Simulation summary

With GGA-PBEsol, we obtain for CrS4Ta in Cmmm, orthorhombic a formation energy from the elements of -0.8 eV atom⁻¹.